formula, space group, method, result
Ba₃GeP₄, Pnma, r²SCAN+rVV10, average Ba Bader charge 1.32 e; average Ge Bader charge 0.55 e; average P Bader charge -1.13 e
FGeSe, C2/m, r²SCAN+rVV10, average Ge Bader charge 1.18 e; average Se Bader charge -0.46 e; average F Bader charge -0.72 e
Ag₂Br₆Ni, P2₁/c, r²SCAN+U+rVV10, average Ag Bader charge 0.66 e; average Ni Bader charge 1.01 e; average Br Bader charge -0.39 e
YPt5Ge, P4/mmm, r²SCAN, average Y Bader charge 1.81 e; average Pt Bader charge -0.52 e; average Ge Bader charge 0.80 e
Al₆Hf₃V₂, Pmmn, r²SCAN, average Hf Bader charge 1.07 e; average V Bader charge 0.09 e; average Al Bader charge -0.57 e
GaMgPtRu, F4̄3m, r²SCAN, average Mg Bader charge 1.62 e; average Ru Bader charge -0.73 e; average Pt Bader charge -1.47 e; average Ga Bader charge 0.58 e
Cr₃Ir₃Rh₂, Immm, r²SCAN, average Cr Bader charge 0.97 e; average Rh Bader charge -0.26 e; average Ir Bader charge -0.80 e
Sc5Sn3P, P63/mcm, r²SCAN, average Sc Bader charge 1.47 e; average Sn Bader charge -1.87 e; average P Bader charge -1.75 e